First-principles data

With PBEsol, we obtain for monoclinic Ta5HfC3Si3 (Cm) a lattice constant a of 19.80 Å, a lattice constant b of 3.133 Å, a lattice constant c of 5.535 Å, a density of 11.96 g/cm³, a mean distance to the nearest neighbour of 2.261 Å and a β of the conventional cell of 103.2 °.